| Crystal | Symmetry | System | Theory | Remark | Result |
|---|---|---|---|---|---|
| Sc₂ZrTiCo₄ | P4/mmm | - | r2SCAN meta-GGA | doubtful | cell parameter a 4.406 angstrom; length of lattice vector c 6.253 angstrom; density ρ 6.359 g/cm³; mean NN distance 2.684 angstrom; minimum distance from Ti to its nearest neighbors 2.666 angstrom; maximum first-shell Ti–neighbour separation r_max 2.666 angstrom |
| Bi₄SeSTe₄ | Pm | - | PET-OMAD-S+D3(BJ) (machine-learned potential) | - | minimum optical phonon frequency ω_min at the Γ point (imaginary modes negative) 37.83 cm-1 |
| HBr3 | P21/m | - | DFT-LDA | - | formation energy from the elements -0.5 eV atom⁻¹ |
| scheelite-type scandium vanadate | - | -0.8% [110] uniaxial strain | PET-OMat-S (machine-learned potential) | - | strain energy Es 0.076 meV/atom; uniaxial tensile stress (negative in compression) -0.295 GPa |
| Ag2CdPbO4 | P2/m | - | HSE06 hybrid DFT | - | calculated band-gap energy 0.0 eV |
| CsAlTe₂ | Ama2 | - | PET-OMAD-S (machine-learned potential) | - | cell volume per atom 44 Å^3/atom |
| digadolinium carbide | R3̄m | -3% [0001] uniaxial strain | r2SCAN meta-GGA | - | calculated band-gap energy 0.0 eV |
| CaCoSb2 | P4/nmm | - | HSE06 hybrid DFT | - | density of states within about 0.2 eV of the Fermi energy 0.246 states/eV per atom; spin polarization near the Fermi level 31.96 %; largest atomic spin magnetic moment 1.796 μB |
| NbIr2 | P6/mmm | - | WC | - | calculated band-gap energy 0.0 eV |
| Zr4Ti2VBi | Amm2 | - | DFT (PBEsol) | - | bulk modulus B0 106 GPa |
| MoReS4 | P-6m2 | - | DFT-LDA | - | net spin moment 0.0 Bohr magnetons per atom |
| TaIrCo₄ | F4̄3m | - | DFT (PBEsol) | doubtful | net spin moment 0.9 Bohr magnetons per atom |
| V₇Co | Pm3̄ | - | MACE-MPA-0 (machine-learned potential) | - | bulk modulus B0 156 GPa |
| AlGaN2 | P-3m1 | - | HSE06 hybrid DFT | - | cell parameter a 2.915 angstrom; length of lattice vector c 14.30 angstrom; density ρ 5.902 g/cm³; mean NN distance 2.056 angstrom |
| WMnGaC | P6̄m2 | - | TASK | - | density of states within about 0.2 eV of the Fermi energy 0.433 states/eV per atom; spin polarization near the Fermi level -10.16 %; largest atomic spin magnetic moment 2.793 μB |
| niobium trisulfide-I | - | -1.6% (001) biaxial strain | r2SCAN+D3(BJ) | - | cell volume per atom 19 Å^3/atom |
| Sr₂IrPtO₆ | P3̄m1 | - | MACE-MPA-0 (machine-learned potential) | - | cell volume per atom 15 Å^3/atom |
| Ca2Cu3PdGe2P2 | C2 | +1.6% biaxial strain in the (001) plane | SevenNet-0 (machine-learned potential) | - | strain energy Es 1.986 meV/atom; ⟨σ∥⟩ (tension positive) 1.182 GPa |
| Ca2CoCuO4 | Cmmm | - | CHGNet 0.3.0 (machine-learned potential) | - | cell volume per atom 12 Å^3/atom |
| TlPbI2Br | Pmmm | at 0.5 GPa | HSE06@PBE | - | calculated direct gap Eg,dir 1.893 eV |
| titanium dioxide-B | - | +0.5% [100] uniaxial strain | rigid-ion Morse (force field) | doubtful: it relaxed to a cell whose proportions differ from the given one's by over 8% | strain energy Es 0.025 meV/atom; uniaxial tensile stress (negative in compression) 0.187 GPa |
| MgCdZn₃Se₅ | Imm2 | - | DFT (PBEsol) | - | reciprocal of the direction-averaged inverse hole effective mass 0.289 mₑ |
| LiAs₃O₈ | C2/m | -1.5% (001) biaxial strain | CHGNet 0.3.0 (machine-learned potential) | - | strain energy Es 2.864 meV/atom; ⟨σ∥⟩ (tension positive) -2.319 GPa |
| Be2Cd3SSe4 | I-4m2 | +3% biaxial strain in the (001) plane | evGW0@r2SCAN | - | calculated band-gap energy 2.3 eV |